DFT results

We ran DFT-r2SCAN on a Zn atom (bonded to 5 O; to 4 O without the defect; 2.17 Å from the defect) at interstitial H (charge -1; as a hydroxyl; nearest metals Zn at 2.2 Å, Zn at 2.3 Å, Zn at 2.4 Å, Zn at 2.4 Å and Zn at 2.5 Å) in amorphous In-Zn mixed oxide with a molar In-to-Zn ratio of 1:5 (remark: such values missed their lab check; a learned potential made the glass; metals trap two of the electrons, and in HSE06 such forms are almost never as stable as charge +1; includes a lasting rearrangement of the glass) and found that its ⁶⁷Zn quadrupole coupling constant (C_Q) is 14.9 MHz and its η_Q is 0.27.

When a Zn atom (bonded to 3 O; to 4 O without the defect; 1.86 Å from the defect) at an O vacancy (charge +2; the missing O was bonded to 4 Zn; nearest metals Zn at 1.6 Å, Zn at 1.9 Å, Zn at 2.2 Å, Zn at 2.5 Å and Zn at 3.1 Å) in amorphous Ga-Zn mixed oxide with a molar Ga-to-Zn ratio of 1:5 is calculated with LAK on r2SCAN geometries (remark: such values missed their lab check; a learned potential made the glass; includes a lasting rearrangement of the glass), the ⁶⁷Zn quadrupole coupling constant (C_Q) is 45.8 MHz.

We ran HSE06 on r2SCAN geometries on a Zn atom (bonded to 4 O; 2.53 Å from the defect) at an O vacancy (charge +2; the missing O was bonded to 2 In and 2 Zn; nearest metals In at 2.4 Å, In at 2.4 Å, Zn at 2.5 Å, Zn at 2.5 Å and Zn at 2.8 Å) in amorphous In-Zn mixed oxide with a molar In-to-Zn ratio of 1:2 (remark: such values missed their lab check; a learned potential made the glass; includes a lasting rearrangement of the glass) and found that its ⁶⁷Zn quadrupole coupling constant (C_Q) is -14.2 MHz.

We ran r2SCAN with semicore states on a Zn atom (bonded to 4 O at 1.90 to 2.32 Å) in In-Ga-Zn oxide (amorphous, 1:3:6 metal atomic ratio) (quenched, defect-free, sample ID 8) (remark: such values missed their lab check; a learned potential made the glass; the sign means little, as η is near 1) and found that its ⁶⁷Zn quadrupole coupling constant (C_Q) is 33.0 MHz.

We ran LAK on r2SCAN geometries on a Zn atom (bonded to 4 O at 1.96 to 2.01 Å) in amorphous In-Zn oxide (In:Zn = 1:3) (defect-free, quenched sample 5) (remark: such values missed their lab check; a learned potential made the glass) and found that its ⁶⁷Zn quadrupole coupling constant (C_Q) is 20.3 MHz.

When a Zn atom (with a share of the trapped electrons; neighbours O at 1.93, 2.02 and 2.17 Å; nearest metal Zn at 2.43 Å; 1.61 Å from the defect) at an O vacancy with one H 2.6 Å away (charge -1; as H on metal; the missing O was bonded to 4 Zn; the metals nearest to the vacant site are Zn at 1.5 Å, Zn at 1.6 Å, Zn at 1.8 Å, Zn at 2.1 Å and Zn at 3.5 Å) in amorphous Ga-Zn mixed oxide with a molar Ga-to-Zn ratio of 1:2 is calculated with DFT-r2SCAN (remark: such values missed their lab check; a learned potential made the glass; metals trap two of the electrons, and in HSE06 such forms are almost never as stable as charge +1), the ⁶⁷Zn quadrupole coupling constant (C_Q) is 27.8 MHz and the η_Q is 0.54.

We ran HSE06 on r2SCAN geometries on a Zn atom (bonded to 4 O; 2.33 Å from the defect) at interstitial H (charge +1; as a hydroxyl; nearest metals Zn at 2.3 Å, Zn at 2.4 Å, Zn at 2.4 Å, Zn at 2.6 Å and Ga at 3.6 Å) in amorphous Ga-Zn mixed oxide with a molar Ga-to-Zn ratio of 1:1 (remark: such values missed their lab check; a learned potential made the glass) and found that its ⁶⁷Zn quadrupole coupling constant (C_Q) is 26.9 MHz.

When a Zn atom (bonded to 4 O at 1.93 to 2.16 Å) in In-Ga-Zn oxide (amorphous, 2:1:3 metal atomic ratio) (quenched, defect-free, sample ID 4) is calculated with LAK on r2SCAN geometries (remark: such values missed their lab check; a learned potential made the glass), the ⁶⁷Zn quadrupole coupling constant (C_Q) is 22.5 MHz.

When a Zn atom (bonded to 4 O and 1 H; to 4 O without the defect; 1.99 Å from the defect) at an O vacancy with one H 2.8 Å away (charge -1; as H on metal; the missing O was bonded to 1 In, 1 Ga and 2 Zn; the metals nearest to the vacant site are Ga at 1.5 Å, In at 1.8 Å, Zn at 2.7 Å, Zn at 2.9 Å and Zn at 3.0 Å) in In-Ga-Zn oxide (amorphous, 3:1:2 metal atomic ratio) is calculated with HSE06 on r2SCAN geometries (remark: such values missed their lab check; a learned potential made the glass; it may ionize in a larger cell; metals trap two of the electrons, and in HSE06 such forms are almost never as stable as charge +1; the sign means little, as η is near 1), the ⁶⁷Zn quadrupole coupling constant (C_Q) is 10.2 MHz.